We ran r²SCAN on orthorhombic CuGe$_{3}$As$_{4}$ (space group Pmn2$_{1}$) and found that its occupied As 4s band center relative to the Fermi level is -11.94 eV, its As 4p orbital occupancy per atom is 3.5 and its occupied As 4p band center relative to the Fermi level is -4.27 eV.
When rhombohedral AgSbSe$_{2}$ (space group R$\bar{3}$m) is calculated with r²SCAN, the occupied Se 4p band center relative to the Fermi level is -3.48 eV.
When tetragonal LaCoNiAs$_{2}$ (space group P4/nmm) is calculated with r²SCAN, the occupied Ni 3d band center relative to the Fermi level is -2.24 eV, the As 4s orbital occupancy per atom is 1.6, the occupied As 4s band center relative to the Fermi level is -11.64 eV, the As 4p orbital occupancy per atom is 3.7 and the occupied As 4p band center relative to the Fermi level is -4.08 eV.
We ran r2SCAN+rVV10 on monoclinic In$_{3}$Sn$_{2}$GeTe$_{6}$ (space group C2/m) and found that its occupied Te 5p band center relative to the Fermi level is -3.13 eV.
When monoclinic La$_{4}$BiSb$_{2}$Se (space group P2/m) is calculated with r2SCAN+rVV10, the occupied Se 4p band center relative to the Fermi level is -4.04 eV.
When orthorhombic MnInTiS$_{3}$ (space group Cmcm) is calculated with r²SCAN, the occupied Ti 3d band center relative to the Fermi level is -2.97 eV, the S 3p orbital occupancy per atom is 4.7 and the occupied S 3p band center relative to the Fermi level is -4.06 eV.
When Tl2MnCr2Te6 (space group C2/m) is calculated with r2SCAN+rVV10, the occupied Cr 3d band center relative to the Fermi level is -2.21 eV, the Te 5s orbital occupancy per atom is 1.8, the occupied Te 5s band center relative to the Fermi level is -11.20 eV, the Te 5p orbital occupancy per atom is 4.4 and the occupied Te 5p band center relative to the Fermi level is -2.72 eV.
When monoclinic Tl$_{3}$Co$_{2}$Cl$_{8}$ (space group C2/m) is calculated with r2SCAN+U+rVV10, the occupied Cl 3p band center relative to the Fermi level is -1.98 eV.
We ran r²SCAN on AgInGaBi (space group F-43m) and found that its occupied Bi 6p band center relative to the Fermi level is -3.28 eV.
We ran r2SCAN+rVV10 on monoclinic La$_{6}$CAs$_{2}$ (space group P2$_{1}$/c) and found that its occupied As 4s band center relative to the Fermi level is -10.62 eV, its As 4p orbital occupancy per atom is 3.7 and its occupied As 4p band center relative to the Fermi level is -2.78 eV.
When monoclinic Y$_{6}$SnP$_{2}$Se$_{3}$ (space group C2/m) is calculated with r²SCAN, the occupied P 3p band center relative to the Fermi level is -3.35 eV, the Se 4p orbital occupancy per atom is 4.7 and the occupied Se 4p band center relative to the Fermi level is -4.67 eV.
When UFe₂P₂ (space group I4/mmm) is calculated with r²SCAN, the occupied P 3p band center relative to the Fermi level is -5.06 eV.